Ag2Au3Ga2 (C2/m) was studied in r2SCAN meta-GGA, where its Ag-4d N(E_F) per eV per Ag atom equals 0.056, its Au-5d N(E_F) per eV per Au atom equals 0.082, its Ga-4s N(E_F) per eV per Ga atom equals 0.11 and its Ga-4p N(E_F) per eV per Ga atom equals 0.40.
Within r2SCAN meta-GGA, Sc3RuIr2Ge3 (Amm2) is found to have a Sc-3d N(E_F) per eV per Sc atom of 0.33, a Ru-4d N(E_F) per eV per Ru atom of 0.56, an Ir-5d N(E_F) per eV per Ir atom of 0.30, a Ge-4s N(E_F) per eV per Ge atom of 0.013 and a Ge-4p N(E_F) per eV per Ge atom of 0.23.